First-principles data

r²SCAN run on RuSi₂ (Cmce) finished: calculated bandgap = 0.78 eV
HSE run on YHfCoAs2 (P63mc) finished: calculated bandgap = 0.27 eV
HSE run on AsCaPPd₂ (I4/mmm) finished: calculated bandgap = 0.00 eV
HSE run on HfPdSn (P6₃mc) finished: calculated bandgap = 0.00 eV
r²SCAN run on AlAu₈Mn₂ (C2/m) finished: calculated bandgap = 0.00 eV
r²SCAN run on Ca₂Cu (C2/m) finished: calculated bandgap = 0.00 eV
r²SCAN run on Ti5TaCo6 (Immm) finished: calculated bandgap = 0.00 eV
HSE run on NiSe₂TeY₄ (P2/m) finished: calculated bandgap = 0.00 eV